Calculations on the combined attack of H₃PO₄ and H₃O⁺ on a SiF₃-OSi(OH)₃ cluster representing SiO₂ with Si–O bond rupture in aqueous medium (associative route in 1 M pre-associated etchant with 3 extra explicit solvent waters) with LC-ωPBE-D3(BJ)/SMD//B3LYP-D4 (remark: this method missed its lab check) yield a free energy of the pre-reaction complex with respect to the isolated reactants at 25 °C of 31.0 kJ mol⁻¹, a Gibbs free energy at 25 °C of adduct intermediate Int1 referenced to the infinitely separated reactants of 25.9 kJ mol⁻¹, a G_rel(TS2) at 25 °C (Si–O bond making, isolated reactants = 0) of 43.8 kJ mol⁻¹, a Gibbs free energy of the third intermediate (adduct) relative to the separated reactants at 25 °C of 49.3 kJ mol⁻¹ and a ΔG(TS4) vs. separated reactants (Si–O cleavage, 25 °C) of 58.4 kJ mol⁻¹.

Calculations on a single Nb adatom on hydroxylated monoclinic HfO2(-111), with 2.3 terminal OH and 2.3 bridging OH per nm² (adsorption only, no surface reaction) with HSE06+D3(BJ)//r2SCAN+rVV10 (remark: the same calculation in r2SCAN+rVV10 missed its lab check) yield an energy released on adsorbing a free atom from vacuum (positive if exothermic) of 2.80 eV.

With HSE06 on r2SCAN geometries, we obtain for an In atom (bonded to 6 O; 3.97 Å from the defect) at interstitial H (charge -1; as a hydroxyl; nearest metals Zn at 2.3 Å, Zn at 2.4 Å, Ga at 2.5 Å, Ga at 2.6 Å and Zn at 2.7 Å) in amorphous In-Ga-Zn-O (In:Ga:Zn = 2:3:1) (remark: such values missed their lab check, which had only other elements; a learned potential made the glass; metals trap two of the electrons, and in HSE06 such forms are almost never as stable as charge +1) a C_Q(¹¹⁵In) of -246 MHz.

Calculations on a shorted metal-ferroelectric-metal structure of Pca2_1 Hf₀.₅Zr₀.₅O₂(001) with O-terminated RuO₂(100) as top and bottom electrodes (8 cation planes thick, ordered alloy, rutile RuO2 strained to fit the film, abrupt single-domain model, polarization counted from cubic fluorite, with 1/2 O removed for each outermost cation at its top interface, polarized toward the top interface, polarity named as it started, at the interface that the polarization points away from) with r2SCAN+rVV10 (remark: not checked against measurements; the film didn't stay uniform, so its phase and any polarization are only the starting ones; the relaxation didn't fully converge; an electrode reconstructed; the film reconstructed here) yield an areal density of Hf(film)–Ru(electrode) contacts of 6.3 per nm², a shortest Hf(film)–Ru(electrode) distance of 2.98 Å and an avg. contact length, film Hf to electrode Ru of 3.15 Å.

With HSE06 ΔSCF on r2SCAN+rVV10 geometries, we obtain for a Ta atom (in C6H20N4Ta; bonded to 4 N, and to O of the surface) of the adsorbed product of the step O-Ta(NMe2)4* + NH3 → O-Ta(NH2)(NMe2)3* + HNMe2 (earlier: Ta(NMe2)5 binds at O-H and loses NMe2 as HNMe2) on α-cristobalite SiO₂(101) with 4.9 Q³ silanols/nm² (coverage 0.61 × 10¹⁴ cm⁻²) (remark: its lab check passed, but had no case like this; its calibration, in a metal, may not carry over; the product may have lower forms; less sure for a transition metal in a compound) an EB(Ta 4f7/2) (adsorbate-free surface E_vac = 0, calibrated to one experimental line) of 30.65 eV.

Calculations on NH* dissociation to H* and N* on the Ir(100) surface with harmonic transition-state theory on RPBE//rev-vdW-DF2 yield a log₁₀ of the forward rate constant kf (s⁻¹) at 200 °C of 3.4, a log₁₀ of the forward rate constant kf (s⁻¹) at 300 °C of 5.1, a log₁₀ of the forward rate constant kf (s⁻¹) at 400 °C of 6.3 and a lg(k_rev/s⁻¹) at 300 °C, site-normalised, unit coverages of 5.8.

With DD-RSH-CAM, we obtain for yttrium at the zirconium position in monoclinic zirconia (remark: this method missed its lab check) a (1+/1-) thermodynamic transition level above the valence band edge of 1.59 eV and a (1+/1-) thermodynamic transition level below the conduction band edge of 4.74 eV.

With transition-state theory with Eckart tunneling on PBE0-D3(BJ)//ωB97X-D3(BJ), we obtain for the gas-phase protolysis Ta(OH)2F3 + H2O → Ta(OH)3F2 + HF (remark: the same calculation in ωB97M-V missed its lab check on rates) a log10 k_HPL at 100 °C (k in cm³/molecule/s) of -16.1, a log10 k_HPL at 200 °C (k in cm³/molecule/s) of -15.3, a log10 k_HPL at 300 °C (k in cm³/molecule/s) of -14.8 and a log10 k_HPL at 400 °C (k in cm³/molecule/s) of -14.4.

With PBEsol ΔSCF on HSE06 geometries, we obtain for an added O atom (bonded to 3 Zr at 2.03 to 2.30 Å; 3.2 Å into the amorphous ZrO2 from the SiO2/ZrO2 interface nearest the channel's lower face) at interstitial O (charge -2; 3.2 Å into the amorphous ZrO2 from the SiO2/ZrO2 interface nearest the channel's lower face) in a stack of ZrO₂/SiO₂ on a (001)-oriented silicon substrate (remark: atoms' shifts narrowly missed their lab check; one small model of the interface; includes a wider rearrangement of the stack; includes this model's interface dipole) a ΔBE of O 1s (reference: mean line inside the a-SiO₂ on top of the channel, defect absent) of -1.87 eV, an initial-state part of the O 1s shift relative to the mean line inside the amorphous SiO₂ on the channel's upper face without the defect of -0.31 eV and a ΔEFS(O 1s) relative to the mean line in defect-free amorphous SiO₂ on the channel's upper face of -1.56 eV.

With rev-vdW-DF2, we obtain for gaseous Mg2(C10H18N2P)4 (C10H18N2P has SMILES CC(C)(C)c1n[n-]c(C(C)(C)C)p1) (from the P21/c crystal, 2 f.u. per primitive cell, disorder replaced by an ordered model) a total dipole moment μ_tot of 0.78 D and an average Mg–N bond length of 2.060 Å.

With PBEsol ΔSCF on r2SCAN+rVV10 geometries, we obtain for an O atom (bonded to 4 Cu of the surface) of adsorbed atomic O on clean (100) surface of copper (coverage 0.99 × 10¹⁴ cm⁻²) (remark: not checked against measurements) a work-function-corrected O 1s binding energy shift vs. O with 2 bonded H neighbours in H₂O vapour (Φ of the adsorbate-free surface added) of -5.63 eV.

Calculations on a free-standing (101) film of 6 cation layers cut from anatase (I41/amd) TiO2 (2×1 cell, bare, doped with 1 Ge for Ti per 39 Å² cell, dopants in the outermost cation layer) with one-shot HSE06 on r2SCAN+rVV10 orbitals and geometries (remark: not checked against measurements) yield a solution energy (taking up rutile GeO2 and giving off rutile TiO2) of 0.447 eV per Ge.

Calculations on a Ga atom (bonded to 4 O; 3.59 Å from the defect) at interstitial H (charge +1; as a hydroxyl; nearest metals Ga at 2.5 Å, In at 2.6 Å, In at 2.8 Å, In at 3.1 Å and In at 3.3 Å) in amorphous In-Ga-Zn oxide (In:Ga:Zn = 3:2:1) with HSE06 on r2SCAN geometries (remark: such values missed their lab check; a learned potential made the glass) yield a C_Q (e²qQ/h) of ⁷¹Ga of -15.7 MHz.

Calculations on (0001)-oriented WZ GaN between two shorted SrIrO₃(001) electrodes terminated by IrO₂ planes (8 cation planes, cubic perovskite SrIrO₃ adopting the film's in-plane lattice, monodomain film) with LDA on r2SCAN+rVV10 geometries (remark: the same calculation in HSE06 missed its lab check; an electrode reconstructed; an interface reacted; sensitive to spin; in GaN, electron barriers came out too high and hole barriers too low) yield an electron Schottky barrier height with polarization pointing away from the interface of 1.01 eV, a conduction-band offset from the electrode Fermi level (P toward the interface) of 0.83 eV, a Φp (P pointing away from the interface) of 0.96 eV and a hole Schottky barrier height with polarization pointing toward the interface of 1.14 eV.

Calculations on a shorted metal-ferroelectric-metal structure of Pca2_1 Hf₀.₅Zr₀.₅O₂(001) with Ti-terminated TiN(111) as top and bottom electrodes (8 cation planes thick, ordered alloy, rock-salt TiN strained to fit the film, abrupt single-domain model, polarization counted from cubic fluorite, with Zr in place of all the outermost cations at its top interface) with PBEsol on r2SCAN+rVV10 geometries (remark: not checked against measurements) yield an excess energy of the P↑ state over the P↓ state of 0.10 J m-2.

Calculations on osmium at the niobium position in hexagonal niobium disilicide (No. 180) (Δμi ≤ 0 and vacancy E_f ≥ 0 as the only bounds on the rich limits, no limits from other compounds) with optB86b-vdW on r2SCAN geometries (remark: not checked against measurements) yield a defect formation energy of dissolved Os, Nb-rich chemical potentials, bulk Os reference of 1.28 eV and a defect formation energy of dissolved Os, Si-rich chemical potentials, bulk Os reference of -0.31 eV.

With r²SCAN, we obtain for an O atom (bonded to 2 In, 1 Ga and 1 Zn; 3.69 Å from the defect) at an O vacancy (charge +2; the missing O was bonded to 1 In, 2 Ga and 1 Zn; nearest metals In at 2.1 Å, Zn at 2.3 Å, Ga at 2.4 Å, Ga at 2.4 Å and In at 2.8 Å) in amorphous In-Ga-Zn-O (In:Ga:Zn = 1:3:2) (remark: such values missed their lab check; a learned potential made the glass) a C_Q(¹⁷O) of 3.00 MHz and an asymmetry parameter η of the electric field gradient tensor of 0.82.

With GGA-PBEsol, we obtain for zinc atoms randomly occupying rhodium lattice sites in cubic rhodium (No. 225) (defect-to-lattice-site ratio 2.9:100) a density of states at the Fermi level of 1.2 states/(eV atom).

Calculations on an O atom (neighbours Ga at 1.87 Å (which has 4 O), Zn at 1.89 Å (4 O), Zn at 2.02 Å (4 O)) in amorphous Ga-Zn oxide (Ga:Zn = 1:2) (defect-free, quenched sample 4, rearranged to a lower form, 1 eV broadening, energy scale calibrated to ZnO's measured peak) with LAK with a full core hole on r2SCAN geometries (remark: not checked against measurements; a learned potential made the glass) yield an O K-edge absorption intensity at the top of peak 1 of 4 (as a cross section) of 1.29 Mb, a X-ray absorption cross-section σ at the 2nd of 4 O K-edge peaks of 0.71 Mb, a photoabsorption cross-section σ at the 3rd of 4 O K-edge peaks of 0.55 Mb and a photoabsorption cross-section σ at O K-edge peak 4 of 4 of 0.47 Mb.

Calculations on gaseous RuCl3(OH) (name: trichloro(hydroxo)ruthenium) with binary-encounter-Bethe (BEB) theory on G0W0 levels//ωB97X-D3(BJ) (remark: not checked against measurements) yield a peak value of the total electron ionisation cross-section Q_ion of 17.4 Å² and an electron ionization (EI) cross-section peak energy of 74 eV.

Calculations on an osmium adatom on gold (100) with transition-state theory on r2SCAN+rVV10 (remark: this method missed its lab check on barriers; the adatom is metastable, as it's lower once it enters or rearranges the surface; the prefactor is assumed, and may be tenfold off; only a scale, as the barrier is under 3 kT) yield a single-path rate of place exchange between adatom and surface atom at 250 °C of 1.9e+11 s⁻¹ and a single-path rate of place exchange between adatom and surface atom at 400 °C of 3.7e+11 s⁻¹.

With harmonic transition-state theory on r2SCAN+rVV10//rev-vdW-DF2, we obtain for the reaction Ru(dmpd)2* → Ru(dmpd)* + dmpd* on Ru(0001) precovered with 3.8 NH per nm² (1.59 nm² cell, dmpd: 2,4-dimethylpentadienyl) (remark: the same calculation in rev-vdW-DF2 missed its lab check on clean surfaces' barriers; the path may rise further; any barrier to entering the layer is left out; only an estimate, as no saddle converged; may be too fast, as any rise to the separated fragments isn't counted) a common logarithm of the reaction probability per surface collision from the gas phase at 300 °C, layer blocking not included of 0.0.

With HSE, we obtain for In on Ge's site next to a vacancy of Ge in diamond-cubic Ge (Fd-3m) (at the measured lattice, charge 0, spin 1/2, about C2h symmetry, nucleus: In with 6 Ge at 2.87 to 2.90 Å, part of the defect, 2.87 Å from the atom with the most spin) (remark: probably depends on the cell's size; sensitive to the k-mesh; the isotropic part lacks core polarization) a Fermi contact hyperfine parameter a of ¹¹⁵In of -211 MHz and an anisotropic ¹¹⁵In hyperfine interaction constant b (A∥ = a + 2b) of -5.40 MHz.

Calculations on the argon interstitial in tetragonal lead titanate with DD-RSH-CAM (remark: the guest may have taken a host atom's site; this charge state isn't settled) yield a distance between Ar and its nearest neighbor Ti in the +4 charge state of 2.53 Å, a distance between Ar and its nearest neighbor Ti in the +3 charge state of 2.54 Å, a distance between Ar and its nearest neighbor O in the +2 charge state of 2.54 Å and a distance between Ar and its nearest neighbor O in the 0 charge state of 2.49 Å.

Calculations on antimony at the titanium position in orthorhombic titanium disilicide (No. 63) (Δμi ≤ 0 and vacancy E_f ≥ 0 as the only bounds on the rich limits, no limits from other compounds) with r²SCAN (remark: not checked against measurements) yield a defect formation energy of dissolved Sb, Ti-rich chemical potentials, bulk Sb reference of 6.49 eV and a defect formation energy of dissolved Sb, Si-rich chemical potentials, bulk Sb reference of 5.08 eV.

With optB88-vdW//rev-vdW-DF2, we obtain for the splitting of Al(CH₃)₂F* into Al(CH₃)F* and CH₃* on the Ni₂Al₃(10-11) surface with aluminum as the outermost layer (remark: this method puts whole depositions too far uphill) a reaction energy with each species adsorbed separately of -0.17 eV.

Calculations on a niobium substitutional in diamond (carbon) (charge -1, spin 1, about Td symmetry, nucleus: C with 4 C at 1.52 to 1.55 Å, 3.94 Å from the atom with the most spin, mean of 12 alike) with HSE yield an isotropic ¹³C hyperfine coupling constant of 1.37 MHz, a b(¹³C) (where A∥ = a + 2b) of 0.43 MHz, an atomic spin population (Voronoi partitioning) of 0.004 electrons and a Np↑ − Np↓ in the atom's PAW sphere of 0.002 electrons.

Calculations on a lattice Al atom given an initial recoil energy in alumina (corundum phase, site bonded to 6 oxygen atoms, 190-atom box at 0 K, one simulation with 39.1 eV transferred to the atom, knock-on in the [0.22 -0.47 0.25 1] direction, 41° from head-on with a bonded neighbor, initial line of flight missing the aluminum atom 2.6 Å ahead by 0.7 Å) with PBEsol on r2SCAN geometries (remark: not checked against measurements) yield an E_stored (relaxed defect configuration) of 3.70 eV.

Calculations on a Cl atom (in Cl3Ti; bonded to Ti) of the adsorbed product of the step TiCl4 → TiCl3* + Cl* on bare rutile TiO2(110) (coverage 0.87 per nm²) with r2SCAN on r2SCAN+rVV10 geometries (remark: the product may have lower forms) yield a net Bader charge of the chlorine atom in the ground state of -0.48 e, a Bader charge on core-ionised Cl, counting the hole's positive charge of 0.13 e and a screening electrons gained by the adsorbate with the core hole (Bader count, which overstates charge transfer) of 0.36.

Calculations on the clean GaN(10-10) surface with an adsorbed Zn_5 cluster (energetically best arrangement flat on the substrate) with r2SCAN+rVV10 yield a r_min(Zn-Zn) within the cluster of 2.39 Å, a nearest-neighbor distance to a surface N atom of 1.95 Å, a total Bader charge of the cluster of 1.33 e, a cluster net spin magnetic moment from Hirshfeld analysis of 0.0 Bohr magnetons and a binding energy of the cluster to the surface, relative to the free cluster in the same frozen geometry (positive if bound) of 6.70 eV.

Calculations on the reaction SiH₃N(CH₃)₂* → SiH₂N(CH₃)₂* + H* on Si-terminated IrSi(011) (axes b < a < c) precovered with 19.1 Ir per nm² (1.57 nm² of surface per periodic cell) with harmonic transition-state theory on rev-vdW-DF2 (remark: this method missed its lab check on clean surfaces' barriers; the saddle is mainly another motion than the bond's breaking; may be too fast, as any rise to the separated fragments isn't counted) yield a reactive sticking coefficient at 300 °C (log10) of 0.0.

Calculations on the hydrogen interstitial paired with nitrogen at the oxygen position in beta-gallium oxide (O site in a shell of 3 Ga, mean radius 1.91 Å, charge states +3 and +2 with net moments of 1 μB and 0 μB respectively, the +2 state being metastable) with HISS (remark: the pair isn't bound at some charges; this method missed its lab check) yield a (3+/2+) thermodynamic transition level above the valence band edge of 2.61 eV and a (3+/2+) thermodynamic transition level below the conduction band edge of 2.78 eV.